Calculated properties

optB88-vdW//rev-vdW-DF2 run on alpha-molybdenum(II) chloride (remark: not checked against measurements) finished: formation energy = -1.14 eV per atom; vs observed: formation enthalpy -288.6 kJ/mol (298 K)
rev-vdW-DF2 run on Cp adsorbed on Ru(10-15) finished: shortest bond from adsorbate C to surface Ru = 2.14 Å, longest C-C bond length within the adsorbate = 1.48 Å
r²SCAN + Landauer transport run on Σ21 (541)[-111] symmetric tilt grain boundary in fcc Cu (remark: this method missed its lab check) finished: specific resistance = 0.115 fΩ m², mean electron reflection probability = 11.8 %, Landauer conductance per area = 1.026 ×10¹⁵ S/m²
rev-vdW-DF2 run on the reaction SiFI2* → SiI2* + F* on Co/Si-terminated CoSi(100) finished: F-Si distance in the transition state (breaking bond) = 2.50 Å, magnitude of the transition state's imaginary frequency (rigid slab) = 179 cm-1, net Bader charge on the adsorbate in the transition state = -0.49 e, zero-point correction to the forward barrier = -0.04 eV
a collision-limit estimate on PBE0-D3(BJ) run on gas-phase reaction GaH2(NHMe) → GaH2 + NHMe (remark: not checked against measurements) finished: log10 of an upper bound on the high-pressure rate constant in s⁻¹ (200 °C) = -19.9, log10 of an upper bound on the high-pressure rate constant in s⁻¹ (300 °C) = -13.2, log10 of an upper bound on the high-pressure rate constant in s⁻¹ (400 °C) = -8.5
LAK on r²SCAN geometries run on amorphous InGaZnO_x (In/Ga/Zn molar ratio 2/1/1), In atom (with a share of the trapped electrons; neighbours O at 2.13, 2.16, 2.17 and 2.39 Å; nearest metal Zn at 2.88 Å; 1.91 Å from the defect) at an O vacancy (charge 0; the missing O was bonded to 2 In and 2 Zn; nearest metals Zn at 1.6 Å, In at 1.9 Å, In at 2.2 Å, Zn at 2.4 Å and In at 3.5 Å) (remark: such values missed their lab check, which had only other elements; a learned potential made the glass) finished: quadrupole coupling C_Q of ¹¹⁵In = 280 MHz, field-gradient asymmetry η = 0.27
r²SCAN-D4//ωB97X-D3(BJ) run on gas-phase dissociative ionization e⁻ + WOF4(OMe2) → WF4(OMe2)⁺ + O + 2 e⁻ (remark: not checked against measurements) finished: thermochemical threshold energy at 0 K = 14.72 eV
HSE run on silicon, tin–carbon defect pair (Sn_Si–C_i), charge +1, spin 1/2, about Cs symmetry, nucleus: Sn with 4 Si at 2.55 to 2.70 Å, part of the defect, 3.88 Å from the atom with the most spin (remark: sensitive to the k-mesh) finished: net spin on the atom (in its Voronoi cell) = 0.000 electrons, net p spin on the atom (in its PAW sphere) = -0.001 electrons